Simulation summary

Crystal, Space group, Theory, Result
CaRh2Ga2, #127, r2SCAN meta-GGA, interband ε2 (0.5 eV) 26; interband ε2 (0.75 eV) 26; interband ε2 (1 eV) 21; interband ε2 (1.25 eV) 13; interband ε2 (1.5 eV) 17; interband ε2 (2 eV) 16
Ba3Ca2As4, #12, r2SCAN+rVV10, interband onset 0.35 eV; sunlight absorbed by an opaque piece 70 %; daylight through a 10 nm film 48 %; width of hyperbolic range 0.00 eV; mean interband ε2 from 800 to 2500 nm 0.84
Ti3VC4, #139, r2SCAN meta-GGA, mean Bader charge (Ti) 1.78 e; mean Bader charge (V) 1.64 e; mean Bader charge (C) -1.75 e
YGa, #63, r2SCAN meta-GGA, elastic constant (C11) 116 GPa; elastic constant (C12) 43.6 GPa; elastic constant (C13) 52.3 GPa; elastic constant (C22) 144 GPa; elastic constant (C23) 33.9 GPa; elastic constant (C33) 130 GPa
Nb4Rh, #69, r2SCAN meta-GGA, nearest neighbours (Nb–Rh) 2.67 Å; nearest neighbours (Nb–Nb) 2.82 Å
Ag4TeSe5, I4/m, r2SCAN meta-GGA, elastic constant (C16) 6.3 GPa
SrAuSbTe3, #11, r2SCAN+rVV10, elastic constant (C46) 0.1 GPa
Ca2Ir3Sn, #166, r2SCAN meta-GGA, calculated band gap with spin-orbit coupling 0.00 eV
AuIn2PuO8, #12, r2SCAN+U, "electrons per atom (filled shells, Au 5d) 8.7; band centre from the valence band top (filled shells, Au 5d) -3.55 eV; electrons per atom (filled shells, In 5s) 0.5; band centre from the valence band top (filled shells, In 5s) -5.39 eV; electrons per atom (filled shells, In 5p) 0.7; band centre from the valence band top (filled shells, In 5p) -3.65 eV"
SrRhAs2, #63, r2SCAN meta-GGA, shear modulus 29.0 GPa; Young's modulus 78.0 GPa; Poisson ratio 0.35; density 6.63 g/cm³; hydrostatic bulk modulus 84.2 GPa; universal anisotropy index 0.59
Ba6CuIn2N, #12, r2SCAN meta-GGA, nearest neighbours (Ba–N) 2.73 Å; nearest neighbours (Ba–Cu) 3.17 Å; nearest neighbours (Ba–In) 3.56 Å
La7CoCl12, #148, r2SCAN+rVV10, formation energy -2.26 eV/atom